Calculated properties

With r²SCAN+SOC, we obtain for ordered In0.75Ga0.25P (space group #115) a V/N of 24.3 Å³ per atom.
With LDA, we obtain for Sn7Ge3PbSi (space group #156) (under an applied pressure of 1.5 GPa) a V/N of 28.4 Å³ per atom.